DFT results

Q: What does HSE06-D3(BJ)//r2SCAN+rVV10 give for the reaction [C2H3O2]* + Mo(PhEt)2 → [C2H3O2]Mo(PhEt)* + PhEt (Mo(PhEt)2 = bis(ethylbenzene)molybdenum) at a full inhibitor layer of acetic acid (bound by AcOH + NH2* → C2H3O2* + NH3; 4.3 per nm²), less one molecule per cell, on amorphous Si3N4 with 4.3 NH2 and 4.3 NH per nm² (1.16 nm² cell) (remark: not checked against measurements; its edge-sharing tetrahedra may be unusually reactive; one patch of a glass that a learned potential made; the slab has a lower form)?
A: The reaction energy (from the separated reactants to the separated products) is 0.63 eV.

Task: estimate the ωB97M(2) with measured sublimation enthalpies and rev-vdW-DF2's formation energy of the solid result for the reaction Co(Me-amd)2(g) + Si2H6(g) → CoSi2(s) + 2 CH3NC(CH3)NCH2(g) + 4 H2(g) (Me-amd: N,N'-dimethylacetamidinate) (remark: the same calculation in ωB97M-V missed its lab check).
Answer: reaction enthalpy at 298 K -0.26 eV

Q: What does rev-vdW-DF2//r2SCAN+rVV10 give for the etch step (*Si)2SiF2 → the surface without it + SiF2(g) (SiF2 leaving; once the site has reacted with 1 F2) on Si(111), with one F on each top Si atom (1.15 nm² cell) (remark: not checked against measurements; an adsorbed atom starts beneath the surface; other bonds change too)?
A: The reaction energy (to the adsorbed products, before desorption) is 1.90 eV.

Task: estimate the r2SCAN with half a core hole result for an O atom (neighbours Ga at 1.83 Å (which has 4 O), Zn at 1.90 Å (4 O), In at 2.17 Å (5 O)) in amorphous InGaZnO4 (defect-free, quenched sample 4, 1 eV broadening, energy scale calibrated to ZnO's measured peak) (remark: such values missed their lab check; a learned potential made the glass).
Answer: onset of the O K-edge absorption (where the cross-section reaches 0.25 Mb) 531.98 eV, centroid of the O K-edge absorption (over 528 to 548 eV) 538.49 eV, peak energy of the O K-edge absorption (1st of 3 peaks) 535.6 eV, peak energy of the O K-edge absorption (2nd of 3 peaks) 537.3 eV and peak energy of the O K-edge absorption (3rd of 3 peaks) 544.9 eV

Task: estimate the PBE0-D3(BJ)/SMD//B3LYP-D4 result for the aqueous oxidation of the Si-H bond of Si(OH)F2-H by HO2⁻ (3 further explicit waters, etchant at 1 mol/L, multistep oxidation) (remark: this method missed its lab check).
Answer: Gibbs energy of the reactant complex relative to the separated reactants (25 °C) -30.6 kJ/mol, Gibbs energy of the intermediate relative to the separated reactants (adduct, 25 °C) -41.3 kJ/mol, Gibbs energy of the second transition state relative to the separated reactants (H-O forms, Si-H breaks, O-O breaks and H transfer, 25 °C) 11.5 kJ/mol and Gibbs energy of the product complex relative to the separated reactants (25 °C) -484.6 kJ/mol

Q: What does hybrid DFT (HSE06) give for N on C's site next to interstitial H in 4H-SiC in P63mc (on the quasi-cubic site of C, net spin 0 μB at charge +2 and 1 μB at charge +1) (remark: it has rearranged away from the named sites; one charge is never the lowest (negative U); the pair isn't bound at some charges)?
A: The transition level above valence band (+2/+1) is 1.95 eV and the transition level below conduction band (+2/+1) is 1.20 eV.

Task: estimate the r2SCAN with a full core hole result for an O atom (neighbours In at 2.10 Å (which has 6 O), In at 2.12 Å (6 O), In at 2.17 Å (6 O), In at 2.21 Å (5 O)) in amorphous In2O3 (defect-free, melt-quenched sample 1, broadened by 1 eV, energy scale aligned to the experimental peak of ZnO) (remark: not checked against measurements; a learned potential made the glass).
Answer: peak cross-section of the O K-edge absorption (1st of 2 peaks) 1.19 Mb and peak cross-section of the O K-edge absorption (2nd of 2 peaks) 0.79 Mb

Q: What does a mean-field microkinetic model on RPBE//rev-vdW-DF2 (worse than guessing on published processes) give for thermal ALD of Rh on Rh(111) using RhF6 and H2O (doses: 10 Pa for 2 s then 100 Pa for 10 s, with 5 s purges) (remark: this model missed its lab check; no growth of Rh; that may be false, as this functional puts deposition too far uphill)?
A: The net Rh growth per cycle (300 °C) is 0.00 atoms/nm².